Cs<sub>2</sub>Hg<sub>2</sub>ZnSnSb<sub>4</sub> [No. 31] was studied in hybrid DFT (HSE06), where its density ρ equals 6.55 g/cm³ and its ΔE vs. competing phases equals 43 meV/atom.
CuV<sub>2</sub>O<sub>6</sub> [No. 60] was studied in DFT-PBEsol, where its density ρ equals 4.95 g/cm³, its ΔE vs. competing phases equals 25 meV/atom and its density of states at the Fermi level equals 0.13 per eV per atom.
Lu<sub>2</sub>Be<sub>2</sub>CoAlO<sub>8</sub> [No. 14] was studied in DFT (r2SCAN), where its density ρ equals 6.84 g/cm³, its ΔE vs. competing phases equals 35 meV/atom and its cohesive energy E<sub>c</sub> equals 6.42 eV/atom.
Within DFT (r2SCAN), MgCu<sub>2</sub>Ge [No. 141] is found to have a density ρ of 6.12 g/cm³, a ΔE vs. competing phases of 28 meV/atom, a cohesive energy E<sub>c</sub> of 3.48 eV/atom and a density of states at the Fermi level of 0.26 per eV per atom.
Pt<sub>3</sub>As<sub>2</sub>Se<sub>9</sub> [No. 157] was studied in r2SCAN+D4, where its density ρ equals 6.70 g/cm³.
Within r2SCAN+rVV10, Ba2HgSe3 [Pnma] is found to have a density ρ of 6.33 g/cm³, a ΔE vs. competing phases of -5 meV/atom and a cohesive energy E<sub>c</sub> of 3.92 eV/atom.
Within DFT (r2SCAN), BaAu<sub>2</sub>O<sub>2</sub> [No. 141] is found to have a density ρ of 9.77 g/cm³, a ΔE vs. competing phases of 77 meV/atom and a cohesive energy E<sub>c</sub> of 4.18 eV/atom.
Within DFT (r2SCAN), BaTlP [No. 62] is found to have a density ρ of 6.54 g/cm³, a ΔE vs. competing phases of 27 meV/atom and a cohesive energy E<sub>c</sub> of 3.30 eV/atom.
In the lab, WN (P-6m2) shows a density of 15940 kg/m³, or 15.94 g/cm³ (hexagonal). WC-type WN was studied in DFT (r2SCAN), where its density ρ equals 16.13 g/cm³, its ΔE vs. competing phases equals 326 meV/atom, its cohesive energy E<sub>c</sub> equals 6.53 eV/atom and its density of states at the Fermi level equals 0.49 per eV per atom.
Within r2SCAN+U, double perovskite Sr<sub>2</sub>CoTeO<sub>6</sub> is found to have a density ρ of 6.02 g/cm³ and a ΔE vs. competing phases of -42 meV/atom.
LaCuAs [No. 194] was studied in r2SCAN+rVV10, where its density ρ equals 7.24 g/cm³, its ΔE vs. competing phases equals 146 meV/atom, its cohesive energy E<sub>c</sub> equals 4.88 eV/atom and its density of states at the Fermi level equals 0.78 per eV per atom.
SrPd<sub>3</sub>O<sub>4</sub> [No. 223] was studied in DFT (r2SCAN), where its density ρ equals 7.83 g/cm³, its ΔE vs. competing phases equals -87 meV/atom, its cohesive energy E<sub>c</sub> equals 4.49 eV/atom and its density of states at the Fermi level equals 0.14 per eV per atom.
Si(CN2)2 [P-4n2] was studied in rev-vdW-DF2, where its density ρ equals 1.55 g/cm³.
Within DFT (r2SCAN), Zr<sub>3</sub>TaO<sub>3</sub>NS<sub>4</sub> [No. 12] is found to have a density ρ of 5.23 g/cm³, a ΔE vs. competing phases of 86 meV/atom and a cohesive energy E<sub>c</sub> of 6.50 eV/atom.
InPbBi [No. 186] was studied in r2SCAN+rVV10, where its density ρ equals 9.80 g/cm³, its cohesive energy E<sub>c</sub> equals 2.74 eV/atom and its density of states at the Fermi level equals 0.498 per eV per atom.
Pt<sub>3</sub>Pb<sub>2</sub>Sb [No. 63] was studied in DFT (r2SCAN), where its density ρ equals 14.16 g/cm³, its ΔE vs. competing phases equals -10 meV/atom and its density of states at the Fermi level equals 0.37 per eV per atom.
In experiments on AgNbO3 (perovskite type), the density is 6.782 g/cm³ (X-ray cell volume). Within r2SCAN+rVV10, AgNbO<sub>3</sub> [No. 161] is found to have a density ρ of 6.81 g/cm³, a ΔE vs. competing phases of -7 meV/atom and a cohesive energy E<sub>c</sub> of 5.80 eV/atom.
Pd<sub>2</sub>CuZn<sub>2</sub>Al [No. 123] was studied in DFT (r2SCAN), where its density ρ equals 8.87 g/cm³, its ΔE vs. competing phases equals 7 meV/atom, its cohesive energy E<sub>c</sub> equals 3.64 eV/atom and its density of states at the Fermi level equals 0.29 per eV per atom.
Sc<sub>4</sub>P<sub>3</sub>S [No. 221] was studied in DFT (r2SCAN), where its density ρ equals 3.42 g/cm³, its ΔE vs. competing phases equals 4 meV/atom, its cohesive energy E<sub>c</sub> equals 5.51 eV/atom and its density of states at the Fermi level equals 0.22 per eV per atom.
Within r2SCAN+rVV10, RbCaI<sub>3</sub> [No. 62] is found to have a density ρ of 4.12 g/cm³, a ΔE vs. competing phases of -18 meV/atom and a cohesive energy E<sub>c</sub> of 3.30 eV/atom.
TaNb<sub>2</sub>Mo<sub>3</sub> [No. 164] was studied in DFT (r2SCAN), where its density ρ equals 10.87 g/cm³, its ΔE vs. competing phases equals 3 meV/atom, its cohesive energy E<sub>c</sub> equals 6.44 eV/atom and its density of states at the Fermi level equals 0.54 per eV per atom.
Ge<sub>3</sub>TeSe<sub>2</sub> [No. 156] was studied in r2SCAN+rVV10, where its density ρ equals 5.75 g/cm³, its ΔE vs. competing phases equals 55 meV/atom and its cohesive energy E<sub>c</sub> equals 3.48 eV/atom.
CaGe<sub>2</sub>S<sub>2</sub> [No. 164] was studied in r2SCAN+rVV10, where its density ρ equals 3.70 g/cm³, its ΔE vs. competing phases equals 98 meV/atom and its cohesive energy E<sub>c</sub> equals 4.33 eV/atom.
Tb<sub>4</sub>As<sub>3</sub> [No. 220] was studied in r2SCAN+rVV10, where its density ρ equals 8.76 g/cm³, its ΔE vs. competing phases equals 83 meV/atom and its density of states at the Fermi level equals 0.91 per eV per atom.